Within r²SCAN50, F substituting for O (site 1 of 3) in IrS2O8 (space group C2/m) (1 in 24) is found to have a theoretical HOMO-LUMO energy gap ΔE_HL of 3.703 eV, a total spin magnetic moment of the cell of 2 μ_B and a largest on-site spin moment of 0.683 μ_B.
As_O (site 4 of 5) in Bi2Se3O10 (space group C2/c) (1 in 20) was studied in TPSS, where its theoretical HOMO-LUMO energy gap ΔE_HL equals 0.774 eV.
Ge-site vanadium (site 2 of 2) in alpha-germanium nitride (1 in 12) was studied in B3PW91, where its theoretical HOMO-LUMO energy gap ΔE_HL equals 2.456 eV, its total spin magnetic moment of the cell equals 1 μ_B and its largest on-site spin moment equals 0.953 μ_B.
Within DD-RSH-CAM, Cr substituting for B in w-BN (space group P63mc) (1 in 24) is found to have a theoretical HOMO-LUMO energy gap ΔE_HL of 4.453 eV, a total spin magnetic moment of the cell of 3 μ_B and a largest on-site spin moment of 2.826 μ_B.
Within HSE06 hybrid DFT, Pb_Se^0 (next to 2 Cd, 1 Pb and 3 Sn) in PbCdSn2Se4 (space group P-1) (32-atom cell) is found to have a theoretical HOMO-LUMO energy gap ΔE_HL of 0.000 eV.
Ni_Cu (site 1 of 2) in kesterite-type CZTSe (1 in 8) was studied in r2SCAN meta-GGA, where its theoretical HOMO-LUMO energy gap ΔE_HL equals 0.000 eV.
Cd25Fe2S27 (space group Imm2) (close pair) was studied in DFT (PBEsol) (remark: doubtful: the moment doesn't fit the electron count, so bands are partly filled on this k-mesh), where its theoretical HOMO-LUMO energy gap ΔE_HL equals 0.000 eV.
Pb_Ge (site 3 of 3) in K2Cu3Ge5O14 (space group P-1) (1 in 5) was studied in HSEsol, where its theoretical HOMO-LUMO energy gap ΔE_HL equals 2.423 eV, its total spin magnetic moment of the cell equals 2.994 μ_B and its largest on-site spin moment equals 0.721 μ_B.
Within DFT (PBEsol), Rh_Ge (site 1 of 3) in triclinic CaGe2O5 (1 in 8) is found to have a theoretical HOMO-LUMO energy gap ΔE_HL of 0.371 eV.
Within N12, Sr_In in ZB indium arsenide (1 in 16) is found to have a theoretical HOMO-LUMO energy gap ΔE_HL of 0.000 eV.
Within DFT-LDA, V_O^0 (next to 3 In and 1 Zn) in MgZnIn4O8 (space group R3m) (28-atom cell) is found to have a theoretical HOMO-LUMO energy gap ΔE_HL of 0.058 eV.
Within HSE06+D3(BJ), Ge substituting for As (3-fold site) in As4Se3 (space group R-3m) (1 in 16) is found to have a theoretical HOMO-LUMO energy gap ΔE_HL of 0.000 eV.